Computed values

We ran HSE06 on interstitial oxygen paired with a germanium-for-silicon substitution (O<sub>i</sub>–Ge<sub>Si</sub>) in quartz (silica) [P3<sub>2</sub>21] (charge +1, spin 1/2, about C1 symmetry, nucleus: O with 1 O at 1.31 Å and 1 Ge at 1.93 Å, part of the defect and with the most spin) (remark: the sign means little, as η is near 1) and found that its quadrupolar coupling constant χ of oxygen-17 is -13.5 MHz and its asymmetry parameter η is 0.94.
We ran r2SCAN on HSE06 geometries on an oxygen vacancy (V<sub>O</sub>) in m-hafnium oxide (charge +1, spin 1/2, on the O site with 3 Hf at a mean 2.08 Å, about C1 symmetry, nucleus: O with 4 Hf at 2.11 to 2.29 Å, 6.03 Å from the atom with the most spin) and found that its quadrupolar coupling constant χ of oxygen-17 is -1.04 MHz and its integrated spin magnetization in the atom's Voronoi volume is 0.011 electrons.
When a gallium-for-hafnium substitution (Ga<sub>Hf</sub>) in HZO (HfZrO<sub>4</sub>) [Pc] (polar orthorhombic phase, Hf and Zr in alternate (001) planes, charge +1, spin 1, about C1 symmetry, nucleus: O with 2 Hf at 2.09 to 2.19 Å, 1 Zr at 2.24 Å and 1 O at 2.26 Å, 5.03 Å from the atom with the most spin) is calculated with r2SCAN on HSE06 geometries (remark: a lower, rearranged state exists), the quadrupolar coupling constant χ of oxygen-17 is -4.84 MHz and the integrated spin magnetization in the atom's Voronoi volume is 0.368 electrons.
When a vacancy of Mg next to a vacancy of O in MgO [Fm-3m] (charge +1, spin 1/2, about C4v symmetry, nucleus: O with 5 Mg at 2.02 to 2.06 Å, 3.07 Å from the atom with the most spin, mean of 4 alike) is calculated with r2SCAN on HSE06 geometries, the quadrupolar coupling constant χ of oxygen-17 is -0.87 MHz and the integrated spin magnetization in the atom's Voronoi volume is 0.036 electrons.
When Al on Ti's site in tetragonal SrTiO3 [I4/mcm] (charge 0, spin 1/2, about C1 symmetry, nucleus: O with 2 Ti at 1.95 to 2.01 Å and 2 Sr at 2.64 to 2.65 Å, 2.72 Å from the atom with the most spin) is calculated with r2SCAN on HSE06 geometries (remark: this charge is never the stable one; some of the distortion may be the host's own), the quadrupolar coupling constant χ of oxygen-17 is -1.50 MHz and the integrated spin magnetization in the atom's Voronoi volume is 0.081 electrons.
When Os on Ga's site in InGaZnO4 [P2/m] (Ga and Zn ordered in rows, charge +3, spin 1, about Cs symmetry, nucleus: O with 1 Ga at 1.93 Å, 1 Os at 2.06 Å and 2 Zn at 2.10 Å, 2.06 Å from the atom with the most spin) is calculated with DD-PBE0 on HSE06 geometries (remark: the sign means little, as η is near 1), the quadrupolar coupling constant χ of oxygen-17 is 2.58 MHz.
We ran r2SCAN on HSE06 geometries on C on O's site next to interstitial H in monoclinic ZrO2 [P21/c] (charge 0, spin 1/2, on the O site with 3 Zr at a mean 2.09 Å, about C1 symmetry, nucleus: O with 4 Zr at 2.14 to 2.27 Å, 2.63 Å from the atom with the most spin) (remark: this charge is never the stable one) and found that its quadrupolar coupling constant χ of oxygen-17 is -0.75 MHz and its integrated spin magnetization in the atom's Voronoi volume is 0.026 electrons.
We ran PBEsol on HSE06 geometries on a silicon–oxygen divacancy (V<sub>Si</sub>–V<sub>O</sub>) in hafnon (hafnium silicate) (charge -3, spin 1/2, about Cs symmetry, nucleus: O with 1 Si at 1.62 Å and 2 Hf at 2.14 to 2.24 Å, 2.14 Å from the atom with the most spin) (remark: the sign means little, as η is near 1) and found that its quadrupolar coupling constant χ of oxygen-17 is -2.65 MHz.